Task: estimate the harmonic transition-state theory on r²SCAN+rVV10//rev-vdW-DF2 result for *CH3C(O)NCH2 → *CH3C(O)NCH + *H over Cu(111) (remark: the same calculation in rev-vdW-DF2 missed its lab check on barriers).
Answer: log10(k1/s⁻¹), forward step, T = 200 °C 1.5, log10(k1/s⁻¹), forward step, T = 300 °C 3.6, log10(k1/s⁻¹), forward step, T = 400 °C 5.1, log10 kb (s⁻¹ per site, unit coverages) at 300 °C 8.1 and log10 of the reactive uptake coefficient per gas-surface collision at T = 300 °C -0.2

Task: estimate the ωB97M-V//ωB97X-D3(BJ) result for CClI2⁻(g) → CI2(g) + Cl⁻(g) (remark: not checked against measurements).
Answer: D(0 K) 1.86 eV

Task: estimate the BEEF-vdW on rev-vdW-DF2 geometries result for an ordered monolayer of the carboxylic acid C11H5F17O2 (R-COOH → RCOO* + H*, R = 1H,1H,2H,2H-perfluorodecyl, H* on a surface anion) on bare α-Al2O3(0001) (remark: not checked against measurements; a small difference, which magnifies errors; at one density or more, includes a rearrangement of the surface).
Answer: differential reaction energy per molecule from 2.56 to 3.41 molecules/nm² (negative = favorable) -3.4 eV

Q: What does r2SCAN meta-GGA give for HfO2 in the tetragonal P42/nmc structure with Sc replacing 6.25% of the cations, charge-balanced by vacancies on 1.56% of the O sites (clamped to the polar phase's (001) plane at -1% biaxial strain, in its own lowest orientation, one quasi-random Hf30Sc2O63 cell) (remark: not checked against measurements)?
A: The direction-averaged optical permittivity is 4.72.